Calculated properties

[r2SCAN meta-GGA] Ge [Fd-3m, no. 227], Al replacing Ge at a full screw dislocation, Burgers vector 1/2⟨110⟩, line along ⟨110⟩, core structure: glide set, reconstructed with a double period, one defect per 16.1 Å of line: d_NN(Al), bulk, q = -1 = 2.45 angstrom, q_Löwdin(Al), bulk, defect charge -1 = 0.14 e
[BEEF-vdW on rescaled rev-vdW-DF2 geometries] Mg_Ti in Ti5Si3(0001) (Si/Ti-terminated, site depth 3.8 Å) (remark: the same calculation in rev-vdW-DF2 missed its lab check on pure metals): formation energy of substitutional Mg on the Ti site (referenced to the elemental solids) = 1.64 eV
[r²SCAN ΔSCF on r²SCAN+rVV10 geometries] hydroxylated monoclinic HfO2(-111), with 2.3 terminal OH, 2.3 bridging OH and 2.3 H2O per nm², N atom (bonded to 2 C, and to Hf of the surface) of intact adsorbed pyridine, coverage 0.76 per nm² (remark: not checked against measurements): ΔBE(N 1s) relative to N bonded to 2 C in gaseous pyridine = 0.33 eV, initial-state part of the N 1s shift (relative to N bonded to 2 C in gaseous pyridine) = 1.74 eV, final-state (screening) part of the N 1s shift (relative to N bonded to 2 C in gaseous pyridine) = -1.41 eV
[PW6B95-D3(BJ)//ωB97X-D3(BJ) (ωB97X-V for some structures)] ligand redistribution RuHF4(g) + BH3(g) → RuH2F3(g) + BH2F(g) (remark: not checked against measurements; a lower saddle may exist): transition-state enthalpy at 298 K relative to the separated reactants, quartet path, step 2 of 2 = -40.4 kJ/mol
[HSE06 on r²SCAN geometries] amorphous indium gallium oxide with an atomic In:Ga ratio of 2:1, O atom (bonded to 4 In; 3.52 Å from the defect) at an O vacancy (charge 0; the missing O was bonded to 2 In and 1 Ga; nearest metals In at 1.6 Å, Ga at 1.7 Å, In at 2.6 Å, In at 3.3 Å and In at 3.6 Å) (remark: such values missed their lab check; a learned potential made the glass): ¹⁷O quadrupolar coupling constant C_Q = -3.00 MHz
[optB88-vdW//rev-vdW-DF2] Cl elimination from adsorbed RhCl3 to adsorbed RhCl2 on Si-terminated RhSi(011) (MnP-type, lattice axes b < a < c) carrying 15.2 H/nm², periodic surface cell of 1.58 square nanometres (remark: the same calculation in rev-vdW-DF2 missed its lab check on clean surfaces' barriers; an adsorbed state may be short-lived; the saddle has no imaginary mode on a rigid slab): intrinsic activation energy of the surface step, from the adsorbed reactant = 0.75 eV
[r2SCAN meta-GGA] zinc-blende ZnS [F-43m, no. 216], N–vacancy pair moving on the S sublattice, path: the lowest for long-range travel, charge +1 (remark: not checked against measurements): migration barrier at a hydrostatic volumetric strain of +1.5% = 2.749 eV, migration energy at +2% biaxial strain in the (001) plane for the most favorable orientation = 2.457 eV, migration energy at -1% strain under uniaxial stress along [110], most favorable orientation = 2.712 eV, migration energy at +1% strain under uniaxial stress along [110], most favorable orientation = 2.726 eV
[r²SCAN ΔSCF on r²SCAN+rVV10 geometries] hydroxylated (0001) surface of α-Al2O3 with a bridging OH density of 15.3 nm⁻², C atom (bonded to H and 2 C; one of 6 alike) of intact adsorbed Mg(EtCp)2, areal coverage of 0.73 per square nanometer (remark: not checked against measurements; partly dissociated, with a bond stretched by over 18%): core-level C 1s binding-energy shift (relative to C bonded to H, 2 C and Mg in gaseous Mg(EtCp)2, a mean over 6 such atoms) = -2.93 eV, initial-state part of the C 1s shift (relative to C bonded to H, 2 C and Mg in gaseous Mg(EtCp)2, a mean over 6 such atoms) = -1.99 eV, final-state (screening) part of the C 1s shift (relative to C bonded to H, 2 C and Mg in gaseous Mg(EtCp)2, a mean over 6 such atoms) = -0.94 eV
[transition-state theory on RPBE//r²SCAN+rVV10] Cl-terminated Si(111) with one Cl per top-layer Si atom, etch step F2(g) → F (on its neighbour Si) + F (on the site's own Si), with the surface's Si-Si and Si-Si (the named bond) parted, and Si-Cl formed (the first reaction of F2 near the Si-Si back bond of (*Si)2SiCl2; once the site has reacted with 1 Cl2), in-plane supercell area: 1.15 nm2 (remark: r2SCAN+rVV10 missed its lab check on barriers; a structure isn't fully relaxed; an adsorbed atom starts beneath the surface; another bond may react more easily; includes the strain of a crowded layer): log10 of the rate per vacant site in s⁻¹ for barrier crossing from the gas phase, 1 Torr and 25 °C = -10.6, log10 of the rate per vacant site in s⁻¹ for barrier crossing from the gas phase, 1 Torr and 250 °C = -4.5, log10 of the rate per vacant site in s⁻¹ for barrier crossing from the gas phase, 1 Torr and 600 °C = -1.1
[r2SCAN meta-GGA] Os [P6_3/mmc, no. 194], self-supporting film (orientation (0001), thickness 1.08 nm), 5 layers of atoms, upper face decorated with ordered oxygen adatoms (7.7 nm⁻²), J ∥ [11-20], T = 300 K (remark: not checked against measurements): ballistic conductance per unit width G/W = 14.5 G₀/nm, conductance per unit cross-section in the ballistic limit = 1.04 ×10¹⁵ S/m², specific ballistic conductance (G/A) divided by its bulk value = 0.886, fraction of bulk conductivity at the same constant scattering time = 0.618, fraction of the adsorbate-free film's ballistic conductance along the same lattice direction = 0.662
[HSE06 on r²SCAN geometries] amorphous Ga2O3, Ga atom (neighbours O at 1.86, 1.88, 1.89 and 1.92 Å; nearest metal Ga at 2.99 Å; 3.99 Å from the defect) at an O vacancy with one H 3.0 Å away (charge 0; as H on metal; the missing O was bonded to 3 Ga; the metals nearest to the vacant site are Ga at 1.2 Å, Ga at 1.8 Å, Ga at 2.5 Å, Ga at 3.1 Å and Ga at 3.2 Å) (remark: not checked against measurements; a learned potential made the glass; this method's Ga and In couplings were 30 to 70% too small in two measured radicals; the isotropic part lacks core polarization; this form is never the stable one in HSE06): a_iso for ⁶⁹Ga = 34.3 MHz, ⁶⁹Ga principal hyperfine coupling (smallest in magnitude) = 32.1 MHz, ⁶⁹Ga HFC tensor principal value of intermediate magnitude = 33.0 MHz, principal ⁶⁹Ga HFCC (largest in magnitude) = 37.7 MHz
[RPBE on r²SCAN geometries] Ta4N3 [I4/mmm, no. 139], Cd hopping between interstitial positions, defect rock salt, vacancies ordered (remark: not checked against measurements): migration barrier within the (001) plane = 3.52 eV, upper bound on the barrier to 3D long-range migration, E_m = 4.76 eV, formation energy of the highest transition state for Cd migration, referenced to bulk Cd = 11.61 eV
[HSE06 hybrid DFT] an O vacancy near the interface of GeO2 on Ge(001), 2.7 Å into the amorphous GeO2 from interface 1, at a site bonded to 2 Ge (remark: one site in one model; its rebonding leaves an atom further out short of a bond): net spin moment of the cell at charge -2 = 0.00 Bohr magnetons, shortest distance between Ge atoms on opposite sides of the vacancy, charge state -2 = 4.98 angstrom
[rev-vdW-DF2] CH3N(CH2)CH2CH2N(CH3)CH3 on the Co/Si-terminated (110) surface of CoSi2 (remark: this method missed its lab check): reaction energy to form it from the gases CH4, NH3 and H2 = 4.49 eV
[r2SCAN meta-GGA] amorphous indium gallium zinc oxide with an atomic ratio of In:Ga:Zn = 3:2:1, In atom (bonded to 5 O; to 6 O without the defect; 2.34 Å from the defect) at an O vacancy (charge +2; the missing O was bonded to 4 In; nearest metals In at 2.3 Å, In at 2.4 Å, In at 2.6 Å, In at 2.7 Å and Ga at 3.3 Å) (remark: such values missed their lab check, which had only other elements; a learned potential made the glass; the structure isn't a minimum in HSE06): ¹¹⁵In quadrupole coupling C_Q (eQV_zz/h) = 74 MHz, asymmetry parameter of the nuclear quadrupole interaction = 0.78
[scalar-relativistic CCSD(T)] single gas-phase pair of neutral La and Pb atoms, energy: CM frame, scattering: classical, potential: repulsive part, state: lowest found (remark: not checked against measurements; less sure, as one determinant describes the pair poorly): diffusion cross-section Q⁽¹⁾ at E = 100 eV = 6.53 Å², diffusion cross-section Q⁽¹⁾ at E = 300 eV = 4.14 Å², diffusion cross-section Q⁽¹⁾ at E = 1000 eV = 2.38 Å², diffusion cross-section Q⁽¹⁾ at E = 3000 eV = 1.33 Å²
[HSE06 on r²SCAN geometries] amorphous In-Zn oxide (In:Zn = 1:5), Zn atom (bonded to 4 O; 3.49 Å from the defect) at interstitial H (charge -1; as H on metal; nearest metals Zn at 1.7 Å, Zn at 1.7 Å, Zn at 2.1 Å, Zn at 2.6 Å and In at 3.1 Å) (remark: such values missed their lab check; a learned potential made the glass; usually not the lowest form at this charge): ⁶⁷Zn quadrupolar coupling constant C_Q = 12.5 MHz
[ωB97M-V/SMD//B3LYP-D4] second transition state in the aqueous cleavage of the Ge-O bond of Ge(OH)2F-OSiH3 (a cluster model of SiGe's oxide) by OH⁻, 3 further explicit waters, etchant at 1 mol/L, associative path; at this point: H transfer: Ge–O(leaving group) Wiberg bond index = 0.67, IAO atomic charge at the Ge centre = 1.73 e, IAO charge q(O) of the leaving atom = -1.00 e
[ωB97M-V//ωB97X-D3(BJ)] the gas-phase protolysis IrF6 + (CH3)2NNH2 → Ir(CH3N(CH3)NH)F5 + HF: quartet-path Eckart tunneling coefficient at the highest TS at 100 °C = 1, quartet-path Eckart tunneling coefficient at the highest TS at 200 °C = 1, quartet-path Eckart tunneling coefficient at the highest TS at 300 °C = 1, quartet-path Eckart tunneling coefficient at the highest TS at 400 °C = 1
[r²SCAN on r²SCAN+rVV10 geometries] a free-standing (100) film of 6 cation layers cut from polar orthorhombic (Pca21) HfO2, polar axis c, 1×2 cell, bare, doped with 2 Sc for Hf and 1 O vacancy per 51 Å² cell, dopants in the second cation layer (remark: the same calculation in r2SCAN+rVV10 missed its lab check; the doped film is only metastable with the dopants in the middle; includes a rearrangement of a face with the dopants in the middle): Sc dopant segregation energy from the center of the film (negative favors segregation) = -0.130 eV per Sc
[PBEsol on HSE06 geometries] 3C-SiC [F-43m], N on C's site next to a vacancy of Si, 3C polytype, charge -1, spin 1, about C3v symmetry: total spin population on the C atoms = 1.84 electrons, total spin population on the N atoms = 0.01 electrons, total spin population on the Si atoms = 0.15 electrons
[r²SCAN+rVV10] a-GeS2, reaction S-S + H2O → S-OH + H-S of one molecule with one S-S bond, single bond picked as typical, 2.02 Å, attacked S with S/Ge neighbour counts 1/1, leaving S with S/Ge counts 1/1, angle 105° to the bond (remark: not checked against measurements; a learned potential made the glass): ΔE(free molecule + empty glass → pre-reaction complex) = -0.37 eV
[binary-encounter-Bethe (BEB) theory on G0W0 levels//ωB97X-D3(BJ)] gaseous WO(NMe2)2, name: bis(dimethylamido)oxotungsten (remark: not checked against measurements): rate coefficient for ionization by electron impact (Maxwell–Boltzmann distribution, k_BT_e = 2 eV) = 1.9e-15 m³/s, rate coefficient for ionization by electron impact (Maxwell–Boltzmann distribution, k_BT_e = 3 eV) = 9.5e-15 m³/s, rate coefficient for ionization by electron impact (Maxwell–Boltzmann distribution, k_BT_e = 5 eV) = 4.4e-14 m³/s, rate coefficient for ionization by electron impact (Maxwell–Boltzmann distribution, k_BT_e = 10 eV) = 1.9e-13 m³/s
[HSE06 hybrid DFT] hexagonal BN, nearest-neighbor C_N–C_N pair, at the measured lattice, charge -1, spin 1/2, about C2v symmetry, nucleus: N with 3 B at 1.41 to 1.45 Å, 2.58 Å from the atom with the most spin: ¹⁴N Fermi contact hyperfine constant = -1.14 MHz, dipolar hyperfine coupling T of ¹⁴N (A∥ = A_iso + 2T) = -0.29 MHz, quadrupolar coupling constant C_Q for nitrogen-14 = 0.29 MHz, nuclear quadrupole coupling asymmetry η = 0.49, N↑ − N↓ in the atom's Voronoi cell = -0.004 electrons, p-projected spin magnetization within the atom's PAW sphere = -0.004 electrons
[rev-vdW-DF2] the reaction H2* → 2 H* on Si-terminated NiSi2(111) precovered with 7.8 H per nm², 1.15 nm² cell (remark: not checked against measurements): reaction energy with each species adsorbed separately = 0.22 eV
[HISS] a regular Hf-O bond near the interface of HfSiO4 on Si(001), 1.4 Å into the amorphous HfSiO4 from interface 1, the upper (001) face of Si against HfSiO4, total charge 0, reaction: Hf-O + H2 → Hf-H + H-O (remark: one path at one site in one model; not checked against measurements): E_a (forward) = 2.47 eV, reverse barrier = 0.20 eV, reaction energy = 2.27 eV
[r2SCAN meta-GGA] amorphous indium gallium zinc oxide with an atomic ratio of In:Ga:Zn = 1:4:1, O atom (bonded to 2 Ga; to 3 Ga without the defect; 3.18 Å from the defect) at an O vacancy (charge 0; the missing O was bonded to 2 Ga; nearest metals Ga at 1.7 Å, Ga at 1.7 Å, Zn at 2.7 Å, Ga at 2.9 Å and Zn at 3.1 Å) (remark: such values missed their lab check; a learned potential made the glass; the sign means little, as η is near 1): ¹⁷O quadrupolar coupling constant C_Q = 5.43 MHz, asymmetry parameter of the nuclear quadrupole interaction = 0.97
[HSE06 on r²SCAN+rVV10 geometries] Zn-Ge codoped zincblende AlN with 25% and 25% of the cations replaced, respectively, fully relaxed Al24Zn12Ge12N48 supercell, one special quasi-random structure (remark: not checked against measurements): relative energy (wurtzite phase = 0) = 15.0 meV per formula unit
[DFT-LDA] a bilayer of GaSe-type Ga2SeTe (Te-Ga-Ga-Se from the bottom) on ZrSe2 in AbC AbbA stacking, sites lettered from the bottom, anions in capitals, strained to a common lattice (remark: not checked against measurements; rough, as the gap is nearly or fully closed): d_int (distance between the layers' facing atomic planes) = 3.008 angstrom, potential step ΔV (upper minus lower vacuum) = 150.9 mV, interlayer shear mode of rigid layers = 17.6 cm-1, rigid-layer compressional mode frequency = 31.4 cm-1
[ωB97X-D3(BJ)] the gas-phase oxidative addition Pt(CH2CHCH2)2 + GeH4 → PtH(CH2CHCH2)2(GeH3): Hirshfeld charge of the platinum atom in the product = 0.35 e
[PW6B95-D3(BJ)//ωB97X-D3(BJ)] protonolysis reaction NbClF4(g) + HCl(g) → NbCl2F3(g) + HF(g) (remark: the same calculation in ωB97M-V missed its lab check on activation energies): ΔH‡(298 K) relative to separated reactants on the singlet surface = 27.2 kJ/mol
[HISS] Si dangling bond (backed by three C) with N in place of the Si near the interface of SiO2 on the polar faces of 4H-SiC (model 2), in the 4H-SiC, 0.8 Å away from interface 1 with SiO2, Si face (0001) (remark: one site in one model; shallow levels aren't counted): stable charge state in the p-type limit (E_F at the top of the 4H-SiC valence band) = 1 e, stable charge state at the CBM of 4H-SiC = -1 e